DFT results

Compound & Symmetry & Case & Functional & Remark & Result \\
\hline
Au & Fm-3m & (111) surface, 7.1 Å film & PBEsol & - & ⟨dNN⟩ 2.883 Å; separation of the film's two opposite outermost atomic planes 4.705 Å; smallest interatomic separation 2.883 Å \\
GeMg2O6Si & No. 146 & Bi substitutional on Ge, substitution level 1/4 & PBE & - & ΔE_sub 4.04 eV \\
Ge3Y(001) surface & No. 63 & 7.8-Å-thick slab & r2SCAN & - & mean density of states in a window of roughly ±0.2 eV centred on EF 0.361 states/eV per atom \\
bismuth oxyselenide (Bi2O2Se) & No. 139 & (100) facet, 7.7-Å-thick slab & PBE+D3(BJ) & doubtful: it includes the strain energy of another functional's geometry & surface energy γ 0.79 J m-2 \\
Ta2O5 & Cmmm & (110) surface, 11.1 Å film & PBEsol & - & ionization potential 6.55 eV \\
Mg2CuAg3 & R-3m & - & PET-OMat-S (machine-learned potential) & - & formation energy per atom -0.08 eV per atom \\
Al3NP3Y & No. 8 & - & PBEsol & - & formation energy per atom -0.87 eV per atom \\
CoPd & R-3m & (11-20) surface, 8.0 Å film & PBE & - & magnetization M 1.16 Bohr magnetons per atom \\
gamma-HMnO2 & No. 14 & Cl substitutional on O (3-fold site), substitution level 1/16 & PBEsol & - & ΔE_sub 3.07 eV \\
B2 AgY(110) surface & - & 7.6-Å-thick slab & MACE-MPA-0 (machine-learned potential) & - & surface energy γ 0.93 J m-2 \\
NiPO3 & C2/m & neutral Ni-on-P antisite, 30-atom cell & rev-vdW-DF2 & not the ground state & mean radial shift ⟨Δr⟩ of the defect's first neighbours (negative if inward) -0.182 Å; maximum host-atom displacement 0.884 Å \\
TaWAl10 & P312 & - & r2SCAN & - & cell parameter a 4.907 Å; unit-cell edge length c 8.903 Å \\
ZrTiSi4 & Amm2 & neutral Si vacancy (site 4 of 4), 30-atom cell, from the pure elements & r²SCAN+SOC & doubtful: it includes the strain energy of another functional's geometry & formation enthalpy 1.48 eV \\
cubic rhenium trioxide & No. 221 & vanadium substitutional on Re, substitution level 1/8 & PBE & doubtful & ΔE_sub -1.59 eV \\
In2GaN3 & Cmc21 & (100) surface, 5.2 Å film & LDA & - & ionization potential 5.09 eV \\
AgAlCu2 & No. 10 & Au substitutional on Ag, Au doping level: 25% & PBEsol & - & mean density of states in a window of roughly ±0.4 eV centred on EF 0.271 states/eV per atom \\
SnSSe & P63mc & sheet, 2 layers & HSE06@PBE & - & calculated Eg^dir 1.921 eV \\
CaO4Zn3 & No. 38 & N substitutional on O (next to 2 Ca and 2 Zn), N doping level: 6.25% & r2SCAN & doubtful & maximum local spin moment 0.590 μB \\
AgAl & R-3m & (11-20) surface, 8.8 Å film & optB88-vdW & - & WF 4.57 eV \\
ordered Ge0.5Si0.5O2 & No. 14 & - & MS2 & - & calculated VBM–CBM gap 3.06 eV \\
2H-vanadium disulfide & No. 194 & sheet, 2-layer-thick film & PBE+D3(BJ) & - & cleavage energy Ecl 0.58 J m-2 \\
ordered Mg0.5Zn0.5O & No. 166 & neutral Mg on the Zn site, 28-atom cell, chemical potentials of the pure elements & PBE & doubtful: it includes the strain energy of another functional's geometry & formation enthalpy -2.75 eV \\
Au2Na & No. 227 & Hf substitutional on Na, substitution level 1/8 & PBE & - & mean density of states in a window of roughly ±0.4 eV centred on EF 0.371 states/eV per atom \\
TiW4(100) surface & No. 12 & 12.8-Å-thick slab & PBE & - & WF 4.41 eV \\